Simulation summary

Within PBEsol ΔSCF on r2SCAN+rVV10 geometries, an O atom (in HOZn; bonded to H and Zn, and to Hf of the surface) of the adsorbed product of the step O-ZnEt* + H2O → O-Zn(OH)* + C2H6 (earlier: ZnEt2 binds at O-H and loses Et as C2H6) on hydroxylated monoclinic HfO2(-111), with 2.3 terminal OH and 2.3 bridging OH per nm² (coverage 0.76 per nm²) (remark: its lab check passed, but had no case like this; the product may have lower forms) is found to have an O 1s binding energy (referenced to the vacuum level of the adsorbate-free surface, calibrated to one measured line) of 536.86 eV and an oxygen 1s core-electron binding energy shift (ΔCEBE) from the same level in the substrate of 1.51 eV. An O atom (in C2H7NOSb; bonded to H and Sb; accepting an H bond from O) of the adsorbed product of the step O-Sb(NMe2)2* + H2O → O-Sb(NMe2)(OH)* + HNMe2 (earlier: Sb(NMe2)3 binds at O-H and loses NMe2 as HNMe2) on (101)-oriented α-cristobalite SiO$_{2}$ with a single-silanol surface concentration of 4.9 × 10¹⁴ cm⁻² (surface coverage 0.61 nm⁻²) was studied in r2SCAN ΔSCF on r2SCAN+rVV10 geometries (remark: its lab check passed, but had no case like this; the product may have lower forms; less sure, as electrons probably drifted into a level that the hole pulls down), where its O 1s binding energy (referenced to the vacuum level of the adsorbate-free surface, calibrated to one measured line) equals 538.16 eV, its oxygen 1s core-electron binding energy shift (ΔCEBE) from the same level in the substrate equals 0.18 eV and its final-state relaxation term in BE(O 1s) − BE(substrate O 1s) equals -0.31 eV.